HSE06 gives orthorhombic B3Ba2LiN6Sr2 [Fmmm, #69] (remark: doubtful: the cell and its end members may not have kept one structure) an energy of mixing from LiSr4B3N6 and LiBa4B3N6 in the Im-3m structure of -0.621 meV/atom.